First-principles data

HfO2 with a crystalline Au3Ta overlayer, with 4.5 O/nm² at the interface
functional: DFT (r2SCAN)
remark: a learned potential made the glass
separated-electrode WF: 5.759 eV
unrelaxed W_sep: 3.478 J/m²